Simulation summary

ordered Hf0.5Zr0.5O2 [Pc], oxygen divacancy, polar orthorhombic phase, Hf and Zr in alternate (001) planes, charge +1, spin 1/2, on the O site with 1 Hf and 2 Zr at a mean 2.11 Å and the O site with 2 Hf and 2 Zr at a mean 2.19 Å, about C1 symmetry, nucleus: O with 2 Zr at 2.14 to 2.15 Å and 2 Hf at 2.15 to 2.29 Å, 2.14 Å from the atom with the most spin
functional: r2SCAN on HSE06 geometries
remark: in a test radical the isotropic part was over 25% off the all-electron value
¹⁷O isotropic hyperfine coupling constant: -13.3 MHz
b(¹⁷O) in A∥ = a + 2b: -2.09 MHz

W(NtBu)2(NMe2)2 adsorbed on Si(110), with one H on each top Si atom, molecularly adsorbed at 0.60 per nm²
functional: r2SCAN+rVV10
remark: not checked against measurements
E_ads (negative for stable adsorption): -0.64 eV

ionizing collision of an electron with a free BiF4 molecule producing BiF3 + F⁺ + 2e
functional: ωB97M-V//ωB97X-D3(BJ)
remark: not checked against measurements
0 K thermochemical limit for the reaction: 18.38 eV

one adsorbed Ti atom on the bare (100) surface of TiN
functional: transition-state theory on RPBE with r2SCAN+rVV10's prefactor
remark: the same calculation in r2SCAN+rVV10 missed its lab check on barriers; the program warned about an electronic state
jump rate per path along the easiest diffusion direction at 25 °C: 2.6e+07 s⁻¹
jump rate per path along the easiest diffusion direction at 100 °C: 2.5e+08 s⁻¹
jump rate per path along the easiest diffusion direction at 250 °C: 3.3e+09 s⁻¹
jump rate per path along the easiest diffusion direction at 400 °C: 1.4e+10 s⁻¹

InGaZnO4 [P2/m], substitutional Tc on the Ga site, Ga and Zn ordered in rows, charge +2, spin 1, about Cs symmetry, nucleus: In with 6 O at 2.13 to 2.26 Å, 3.67 Å from the atom with the most spin, mean of 2 alike
functional: r2SCAN on HSE06 geometries
atomic spin population (Voronoi partitioning): 0.005 electrons

rock-salt MgO, Ga interstitial defect, minimum-energy geometry along the jump path
functional: r2SCAN
remark: a rival form or path lies close; not checked against measurements
ΔV_rel (q = +3, EF = EV): 30.5 Å³
relaxation volume at charge +3, Fermi level at the bottom of the conduction band: 59.9 Å³

amorphous In-Ga-Zn oxide (In:Ga:Zn = 1:1:2), Zn atom (bonded to 3 O; 3.09 Å from the defect) at an O vacancy holding one H (charge -1; as H on metal; the missing O was bonded to 1 In, 1 Ga and 2 Zn; nearest metals Zn at 2.1 Å, In at 2.3 Å, Zn at 2.3 Å, Ga at 2.5 Å and Ga at 3.4 Å)
functional: HSE06 on r2SCAN geometries
remark: such values missed their lab check; a learned potential made the glass; metals trap two of the electrons, and in HSE06 such forms are almost never as stable as charge +1; includes a lasting rearrangement of the glass
zinc-67 quadrupolar coupling C_Q: 53.8 MHz

HfO2 [Pca2_1], interstitial O, charge +1, spin 1/2, about C1 symmetry, nucleus: O with 1 O at 1.32 Å and 2 Hf at 2.14 to 2.19 Å, part of the defect and with the most spin
functional: r2SCAN on HSE06 geometries
remark: this charge is never the stable one; the electron may be partly the host's own
atomic spin population (Voronoi partitioning): 0.440 electrons

4H-SiC [P6_3mc], substitutional Mg on the Si site, Wyckoff 2a site, 4-fold coordinated by C, mean neighbour distance 1.88 Å
functional: r2SCAN
Q_Bader(Mg), q = -2: 1.65 e

reaction 3 Rh(CH2CHCH2)3(g) + 2 Si2H6(g) → Rh3Si4(s) + 9 CH3CHCH2(g) + 3/2 H2(g)
functional: CCSD(T) with measured sublimation enthalpies and rev-vdW-DF2's formation energy of the solid
298 K reaction enthalpy: -12.19 eV

reaction Ir(MeCp)* + O* → Ir(cyclo[C(CH2)CHCHCHCH])* + OH* on Ir(211)
functional: optB88-vdW//rev-vdW-DF2
remark: the same calculation in rev-vdW-DF2 missed its lab check
energy barrier measured from the isolated adsorbed reactants: 1.16 eV

amorphous SiO2 surface bearing 4.1 OH groups per nm², dichlorobis(cyclopentadienyl)hafnium adsorbed on a full inhibitor layer of bis(dimethylamino)dimethylsilane (bound by SiMe2(NMe2)2 + H* → SiC4H12N* + C2H7N; 2.1 per nm²), less one molecule per cell,, slab cell with a surface area of 1.45 nm²
functional: transition-state theory on rev-vdW-DF2//r2SCAN+rVV10
remark: not checked against measurements; one patch of a glass that a learned potential made; the reference layer relaxed to a lower form; the slab has a lower form; with estimated vibrations
Arrhenius desorption activation energy of the intact molecule at 250 °C: 0.69 eV
log10 k_des (k_des in s⁻¹) for desorption of the intact molecule at 150 °C: 9.4
log10 k_des (k_des in s⁻¹) for desorption of the intact molecule at 250 °C: 11.0
log10 k_des (k_des in s⁻¹) for desorption of the intact molecule at 350 °C: 12.0

a-In–Ga–Zn–O with cation ratio In:Ga:Zn = 1:3:6, O atom (neighbours Ga at 1.83 Å (which has 3 O), Zn at 2.04 Å (4 O), Zn at 2.12 Å (4 O), Zn at 2.21 Å (3 O); 2.49 Å from the defect) at an O vacancy (charge 0; the missing O was bonded to 1 Ga and 3 Zn; nearest metals Zn at 1.4 Å, Zn at 1.6 Å, Zn at 2.0 Å, Ga at 2.5 Å and Zn at 2.9 Å)
functional: r2SCAN
remark: such values missed their lab check; a learned potential made the glass
electric quadrupole coupling constant C_Q of the O-17 nucleus: -4.75 MHz
EFG tensor asymmetry: 0.33

Si3N4(0001) (β phase, NH2: 6.0 nm⁻², NH: 6.0 nm⁻²), Ta atom (in C8H24N4Ta; bonded to 4 N, and to N of the surface) of the adsorbed product of the step N-H* + Ta(NMe2)5 → N-Ta(NMe2)4* + HNMe2, θ = 0.67 nm⁻²
functional: HSE06 ΔSCF on r2SCAN+rVV10 geometries
remark: its lab check passed, but had no case like this; its calibration, in a metal, may not carry over; the product may have lower forms; less sure for a transition metal in a compound
Ta 4f7/2 core-level binding energy (CLBE, from the surface's pre-adsorption vacuum level, aligned to one measured peak): 28.53 eV

one Au atom on a perfect, vacancy-free 1H-TaS2 ML sheet (freestanding)
functional: r2SCAN+rVV10 on rev-vdW-DF2 geometries
remark: not checked against measurements; noisy, as this method makes the sheet falsely magnetic
cross-layer diffusion barrier starting at the landing site: 3.53 eV

wurtzite GaN with Zn on 2.08% of the cation sites and O on 2.08% of the anion sites, stress-free, one quasi-random Ga47ZnN47O cell, uniform polarization reversal through the layered hexagonal structure
functional: PBEsol
remark: not checked against measurements
polarization switching barrier: 455.4 meV per formula unit
energy difference between the reversed and initial states at fixed dopant positions: 0.0 meV per formula unit